Computed values

According to PW91, a freestanding sheet of W₃S₄Se₂ (strained +4.5% along both in-plane axes) (remark: doubtful) has an E_vac − E_VBM of 5.14 eV.
According to LDA, a freestanding sheet of GaAl₂In₃Se₆ (uniaxial strain of +0.75% parallel to the shortest primitive vector) (remark: doubtful) has an E_vac − E_VBM of 6.25 eV.
At the HSE06@PBE level, a freestanding sheet of Al₂ZnSe₄ shows an E_vac − E_VBM of 5.25 eV.
According to PBEsol, a freestanding sheet of Sn₂HfSe₆ (strained +0.75% along both in-plane axes) has an E_vac − E_VBM of 5.88 eV.
According to PBEsol, a freestanding sheet of As₂Te₃ has an E_vac − E_VBM of 4.49 eV.
According to LDA, a freestanding sheet of SnGeS₂ (lattice parameters set to SnGeSe₂ values) has an E_vac − E_VBM of 5.54 eV.
At the PBEsol level, a sheet of Bi5SbSeTe8 shows an E_vac − E_VBM of 5.25 eV.
At the SCAN level, a freestanding sheet of WTe₂ (strained -1.5% along both in-plane axes) shows an E_vac − E_VBM of 4.78 eV.
At the LDA level, a freestanding sheet of GeP shows an E_vac − E_VBM of 5.85 eV.
According to PBEsol, a freestanding sheet of YCl₃ has an E_vac − E_VBM of 8.34 eV.
According to HSEsol, a freestanding sheet of BiLiCl₄ has an E_vac − E_VBM of 8.13 eV.
At the rVV10 level, a sheet of ScInNb2S4Se4 (+2% biaxial strain in its plane) (remark: doubtful) shows an E_vac − E_VBM of 5.63 eV.
At the HSE06 level, a freestanding sheet of SnS shows an E_vac − E_VBM of 4.99 eV.
According to PBEsol, a freestanding sheet of GaIn₃Se₃S (strained -1.5% along both in-plane axes) has an E_vac − E_VBM of 6.00 eV.
According to HSE06, a freestanding sheet of MoWTe₄ has an E_vac − E_VBM of 5.08 eV.
At the PBEsol level, a freestanding sheet of GaSe (strained +2.4% along both in-plane axes) shows an E_vac − E_VBM of 5.76 eV.
At the PBE0@PBE level, a freestanding sheet of Bi₃SbSe₂Te₄ (strained +0.75% along both in-plane axes) (remark: doubtful) shows an E_vac − E_VBM of 6.31 eV.
According to r2SCAN, a freestanding sheet of SnSe₂ has an E_vac − E_VBM of 6.36 eV.
According to r2SCAN, a freestanding sheet of BiSbSeTe₂ (uniaxial strain of +3% parallel to the shortest primitive vector) has an E_vac − E_VBM of 5.36 eV.
According to HSE06@PBE, a freestanding sheet of CdSeMoO₆ (strained +1.5% along both in-plane axes) has an E_vac − E_VBM of 9.64 eV.
At the PBEsol level, a freestanding sheet of HgSnSeTe (strained +2.25% along both in-plane axes) (remark: doubtful) shows an E_vac − E_VBM of 5.00 eV.
According to HSE06@PBE, a freestanding sheet of PtHf₂S₅Se (in-plane uniaxial ε = -1%, ⊥ shortest lattice translation) (remark: doubtful: the result may have an error that comes from the set-up or the analysis) has an E_vac − E_VBM of 6.47 eV.
According to rVV10, a freestanding sheet of PbO has an E_vac − E_VBM of 4.88 eV.
According to PW91, a freestanding sheet of PbSnSSe (strained +1.5% along both in-plane axes) (remark: doubtful) has an E_vac − E_VBM of 4.80 eV.